HISS predicts that FePSe (001) in P21/c, No. 14 (slab thickness = 7.9 Å) has a workfunction of 5.00 eV.
HSE06 gives a Sb-on-Se substitution (SbSe) (site 1 of 8) in a sheet of Hf3Ti2Se8Te2 (on 1 of 16 sublattice sites) a workfunction of 5.52 eV.
LDA predicts that YPtSn (10-10) in P-62m, No. 189 (slab thickness = 12.9 Å) has a workfunction of 3.62 eV.
PBEsol gives a film, in (110) orientation, of MgLaNiAl (thickness ≈ 8 Å, indices referred to the ordered cell, Tl substituted for the outermost Al) a workfunction of 4.01 eV.
PBEsol predicts that CrGa2Sb2 (010) in Ibam, No. 72 (slab thickness = 5.8 Å) has a workfunction of 4.52 eV.
r2SCAN gives a film, in (10-10) orientation, of Ti3Ni3GeSi2 (thickness ≈ 10 Å, indices referred to the ordered cell, Sn substituted for the outermost Si) a workfunction of 4.00 eV.
PBEsol gives the (010) surface of TaV5C6 in C2/m (13.3 Å film) a workfunction of 4.46 eV.
PBEsol predicts that Ba4Zn2In (10-11) in R-3m, No. 166 (slab thickness = 9.8 Å) has a workfunction of 2.21 eV.
HSE12+SOC predicts that the (100) surface of Hf2IrSi2 in Immm (5.6 Å film) has a workfunction of 4.31 eV.
LDA predicts that the (100) surface of IrPt4Pd3 in I4/mmm (5.8 Å film) has a workfunction of 5.71 eV.
r2SCAN+rVV10 gives ScIrCoIn (110) in F-43m, No. 216 (slab thickness = 4.4 Å) a workfunction of 3.77 eV.
r2SCAN predicts that Hf2TaRu (110) in P4/mmm, No. 123 (slab thickness = 4.5 Å) has a workfunction of 3.96 eV.
HISS gives FeCoSi (10-10) in P-62m, No. 189 (slab thickness = 20.3 Å) (remark: doubtful) a workfunction of 4.27 eV.
TM predicts that LaNiSi2 (11-20) in R-3m, No. 166 (slab thickness = 7.8 Å) has a workfunction of 3.57 eV.
r2SCAN predicts that La2PtPd (11-20) in R-3m, No. 166 (slab thickness = 6.3 Å) has a workfunction of 2.99 eV.
PBEsol predicts that YNbN2 (100) in Pnma, No. 62 (slab thickness = 5.6 Å) has a workfunction of 3.79 eV.